First-principles data

formula & system & theory & remark & result \\
\hline
clean wurtzite ZnO(10-10) surface & reaction N2H4 → NHNH2* + H* (dissociative adsorption), 1.34 nm² simulation cell & transition-state theory on HSE06-D3(BJ)//r²SCAN+rVV10 & r2SCAN+rVV10 missed its lab check on barriers; a lower path may exist & log10(k/s⁻¹) from the adsorbed state at 100 °C 5.4; log10(k/s⁻¹) from the adsorbed state at 200 °C 7.0; log10(k/s⁻¹) from the adsorbed state at 300 °C 8.1; log10(k/s⁻¹) from the adsorbed state at 400 °C 8.9 \\
Si$_{2}$H$_{6}$* → SiH$_{3}$SiH$_{2}$* + H*, Ir(111), 2.5 Me-amd nm⁻² precoverage & 1.61 nm² cell, Me-amd: N,N'-dimethylacetamidinate & harmonic transition-state theory on optB88-vdW//rev-vdW-DF2 & the same calculation in rev-vdW-DF2 missed its lab check on clean surfaces' barriers; it may split as it lands; the saddle is mainly another motion than the bond's breaking; further bonds break past the saddle & 200 °C forward rate constant, log10(k/s⁻¹) 7.9; 300 °C forward rate constant, log10(k/s⁻¹) 8.5; 400 °C forward rate constant, log10(k/s⁻¹) 8.9 \\